First-principles data

[r²SCAN+rVV10] amorphous Ga2O3, reaction Ga-O + H2O → Ga-OH + H-O of one molecule with one Ga-O bond, at one 1.84 Å bond picked as typical, with the attacked Ga bonded to 4 O, and the leaving O to 3 Ga at angles of 114° and 114° to the bond, before the molecule comes (remark: a learned potential made the glass): Bader charge on the attacked Ga atom = 1.93 e, partial charge (Bader) on the leaving O = -1.30 e
[r²SCAN+rVV10] InGaZnO4 in the amorphous state, reaction Ga-O + H2 → Ga-H + H-O of one molecule with one Ga-O bond, at one 2.13 Å bond picked for a low transition state, with the attacked Ga bonded to 5 O, and the leaving O to 2 Zn, 1 In and 1 Ga at angles of 93°, 121° and 129° to the bond, with the molecule beside it, before it reacts (remark: a learned potential made the glass): Bader charge on the attacked Ga atom = 1.92 e, partial charge (Bader) on the leaving O = -1.25 e, net Bader charge on the reacting molecule's attacking H = 0.02 e, AIM charge on the hydrogen atom being transferred = -0.04 e